{"compound": "In6GaAs2Sb5", "space_group": "R3m", "method": "hybrid DFT (HSE06)", "calculated ε(lowest unoccupied) − ε(highest occupied) [eV]": 0.000}
{"compound": "ordered Cd0.2Hg0.2Zn0.6Te(11-20)", "space_group": "#160", "system": "slab thickness = 6.6 Å", "method": "hybrid DFT (HSE06)", "ionisation energy [eV]": 5.67}
{"compound": "Rh8Co(001)", "space_group": "#139", "system": "slab thickness = 7.5 Å", "method": "HISS", "remark": "not the ground state", "net magnetization [μB per atom]": 1.58}
{"compound": "TaFePt2", "space_group": "#139", "method": "DFT-PBEsol", "density of electronic states g(E) within roughly 0.4 eV on either side of the Fermi level [states/eV per atom]": 0.606, "spin polarization around the Fermi energy [%]": -44.43, "highest spin moment of any atom [μ_B]": 2.308}
{"compound": "TiMn2Ga5(100)", "space_group": "#139", "system": "slab thickness = 3.8 Å", "method": "PBEsol+SOC", "density of electronic states g(E) within roughly 0.2 eV on either side of the Fermi level [states/eV per atom]": 1.118, "highest spin moment of any atom [μ_B]": 3.243, "highest atom-resolved orbital moment mL in absolute value [μ_B]": 0.011}
{"compound": "VTa2NbC4", "space_group": "I-4m2", "system": "neutral V-on-Ta antisite (site 1 of 2), 32-atom cell", "method": "DFT (r2SCAN)", "density of electronic states g(E) within roughly 0.4 eV on either side of the Fermi level [states/eV per atom]": 0.415}
{"compound": "Sc5SnTe5", "space_group": "#12", "method": "DFT (r2SCAN)", "mean atomic volume [A^3/atom]": 27.6}
{"compound": "Pb6S2Te3Se", "space_group": "Cm", "method": "DFT-PBEsol", "E_f [eV/atom]": -0.45}